DFT results

sinoite (Si$_2$N$_2$O), gallium at the silicon position (Ga$_{\mathrm{Si}}$), sublattice concentration 1/12 by SevenNet-0 (machine-learned potential) -> substitutional energy 3.28 eV
TaSnS3Se in Pm, Ga substituting for Sn, 1 in 4 by rev-vdW-DF2 -> substitutional energy -0.17 eV
GaInSeTe in R3m, rhombohedral, arsenic at the selenium position (As$_{\mathrm{Se}}$), (0001) biaxial strain ε$_∥$ = -2.4% (ordered-cell indexing), 1 of 7 sublattice sites by MACE-MPA-0+D3(BJ) (machine-learned potential) -> substitutional energy 1.22 eV
AlSc$_3$N$_4$ in I4/mmm, tetragonal, tin at the scandium position (Sn$_{\mathrm{Sc}}$) (site 2 of 2), sublattice concentration 1/12 by PET-MAD-S 1.6+D3(BJ) (machine-learned potential) -> substitutional energy 5.01 eV